DFT results

HSE06 hybrid DFT gives TaMo3 [Cmcm] a volume of 16 Å³/atom.

PET-OMAD-S (machine-learned potential) predicts that cubic Ba₂ZrPdO₆ [Fm-3m] has a longitudinal speed of sound in a polycrystal of 6.346 km/s, a transverse speed of sound in a polycrystal of 3.614 km/s and an elastic Debye temperature of 502.2 K.

optB88-vdW predicts that tetragonal AgCd₂GaSe₄ [I-42m] (remark: doubtful: the gap is so narrow that the bands may be inverted) has a mean electron mass of 0.04 m_e.

SevenNet-0 (machine-learned potential) gives monoclinic Na₂BiInSe₄ [P2/m] a bulk modulus of 34 GPa.

rev-vdW-DF2 gives trigonal ordered Ba₀.₂₅Ca₀.₇₅Al₂ [P3m1] a density of states within about 0.4 eV of the Fermi level of 0.469 states/eV per atom.

HSE06 hybrid DFT predicts that NiCu3Ag2 [P-3m1] (+2% uniaxial strain along [0001], other dimensions held) has a density of states within about 0.2 eV of the Fermi level of 0.328 states/eV per atom, an energy relative to the unstrained cell of 3.337 meV/atom and a uniaxial stress, positive in tension of 3.726 GPa.

r2SCAN meta-GGA predicts that tetragonal Al₄NAs₂Sb [I-42m] (under 0.5 GPa pressure) has a lattice constant a of 5.492 Å, a lattice constant c of 10.59 Å, a density of 4.092 g/cm³ and a mean distance to the nearest neighbour of 2.162 Å.

HSE06 hybrid DFT predicts that hexagonal Hf₂Ta₂Al₃ [P6/mmm] has an elastic constant C33 of 222.0 GPa, an elastic constant C44 of 74.75 GPa, a Poisson's ratio (Hill average) of 0.239, a longitudinal speed of sound in a polycrystal of 5.017 km/s, a transverse speed of sound in a polycrystal of 2.939 km/s and an elastic Debye temperature of 372.0 K.

r2SCAN meta-GGA predicts that tetragonal SrNi₂In₂ [I4/mmm] has a density of states within about 0.2 eV of the Fermi level of 0.670 states/eV per atom, a Drude plasma energy (mean over directions) of 5.206 eV, a Drude plasma energy (in the basal plane) of 5.376 eV, a Drude plasma energy (along c) of 4.848 eV, a resistivity times mean free path, ρλ (mean over directions) of 11.26 10⁻¹⁶ Ω m² and a resistivity times mean free path, ρλ (in the basal plane) of 10.45 10⁻¹⁶ Ω m².

r2SCAN+D3(BJ) predicts that monoclinic HgPO₂I [P2₁/m] (remark: doubtful) has a hole mass (harmonic mean over directions) of 1.235 m_e.

r2SCAN meta-GGA predicts that rhombohedral Zr₃N₄ [R-3m] (biaxial ε∥ = +0.8%, (0001) plane) (remark: without LO-TO splitting) has a top optical phonon of 675 cm-1.

SevenNet-l3i5 (machine-learned potential) gives Sc2Mn2CoNi3 [Fmmm] (remark: doubtful: it relaxed to a cell whose proportions differ from the given one's by over 8%) an energy of formation of -0.3 eV/atom.

r2SCAN meta-GGA predicts that Zn5S3Te2 [C2] has a volume of 23 Å³/atom.

r2SCANh predicts that rhombohedral KRhSe₂ [R3m] has a calculated smallest direct gap of 1.887 eV.

DFT (PBEsol) predicts that monoclinic CuAg₂C₃N₃S₃ [Cm] (biaxial ε∥ = +2.4%, (001) plane) (remark: without LO-TO splitting) has a top optical phonon of 2163 cm-1.

DFT (PBEsol) predicts that Pt5Ag [Cmmm] (on the lattice of Pt5Cu) has a lowest optical phonon at the zone centre (negative if imaginary) of 116.1 cm⁻¹.

HSE06 hybrid DFT predicts that orthorhombic MnAlGe [Pnma] has an energy of formation of 0.3 eV/atom.

r2SCAN+D3(BJ)-ATM gives tetragonal Ag₃Pt₄Zn [I4/mmm] an energy of formation of -0.1 eV/atom.

DFT (PBEsol) gives BiCuSeO [P4/nmm] (-0.75% biaxial strain in the (001) plane) (remark: without LO-TO splitting) a top optical phonon of 426 cm-1.

DFT-LDA predicts that monoclinic Ga₃AlPN₃ [Pm] (remark: doubtful: it includes the strain energy of another functional's geometry) has an energy of mixing from Ga3AlP4 and Ga3AlN4 in the Pm structure of 170.7 meV/atom.

Stillinger-Weber (force field) gives monoclinic ordered Cd₀.₄Hg₀.₄Zn₀.₂Se [Cm] (biaxial ε∥ = +0.75%, (001) plane) an energy relative to the unstrained cell of 0.868 meV/atom and a mean in-plane stress, positive in tension of 0.684 GPa.

PET-OMat-S (machine-learned potential) gives orthorhombic Ca₂Ag₃ [Immm] a volume of 25 Å³/atom.

r2SCAN meta-GGA gives triclinic Cr₈MgGa [P-1] a calculated band gap of 0.0 eV.

DFT (PBEsol) gives Cs2Ag2TiS4 [C222] a mean electronic relative permittivity of 5.194 and a long-wavelength refractive index (mean over directions) of 2.279.